Simulation summary

formula	space group	functional	result
Li2Co(CO3)(SO4)	P21/m	r2SCAN+U	mean Bader charge (Li) 0.92 e; mean Bader charge (Co) 1.47 e; mean Bader charge (C) 2.36 e; mean Bader charge (S) 4.11 e; mean Bader charge (O) -1.40 e
rhombohedral Ba6Ru2ON6	R-3, #148	DFT-r2SCAN	states at the Fermi level per eV per atom of its element (Ba 5d) 0.12; states at the Fermi level per eV per atom of its element (Ru 4d) 0.94; states at the Fermi level per eV per atom of its element (O 2p) 0.028; states at the Fermi level per eV per atom of its element (N 2p) 0.33
triclinic FeZrF6	P-1, #2	r2SCAN+U	distance to the next valence band of its spin 2.07 eV
tetragonal Sc4C2ON	I-4m2, #119	DFT-r2SCAN	states at the Fermi level per eV per atom of its element (Sc 3d) 0.22; states at the Fermi level per eV per atom of its element (C 2p) 0.83; states at the Fermi level per eV per atom of its element (O 2p) 0.051; states at the Fermi level per eV per atom of its element (N 2p) 0.19
trigonal Bi2Mg4O9	P-3c1, #165	DFT-r2SCAN	field gradient Vzz (Bi) 17.3 ×10²¹ V/m²; field gradient's asymmetry (Bi) 0.00; quadrupole coupling size (Bi) 177 MHz; highest NQR line (Bi) 29.4 MHz
orthorhombic Tl2AgBaBr5	Cmc2_1, #36	r2SCAN+rVV10	energy above hull 40 meV/atom; cohesive energy 3.29 eV/atom; density 6.10 g/cm³; formation energy with spin-orbit coupling -1.302 eV/atom
orthorhombic Ca2Pt2Au	Immm, #71	DFT-r2SCAN	states at the Fermi level per eV per atom of its element (Ca 3d) 0.16; states at the Fermi level per eV per atom of its element (Pt 5d) 0.24; states at the Fermi level per eV per atom of its element (Au 5d) 0.11
rhombohedral Li4SnSb2	R-3m, #166	DFT-r2SCAN	electron density of states mass 0.87 m_e; effective density of conduction states at 300 K 2e+19 per cm³; distance to the next conduction band 0.19 eV; hole mass 0.42 m_e; hole density of states mass 1.8 m_e; effective density of valence states at 300 K 6e+19 per cm³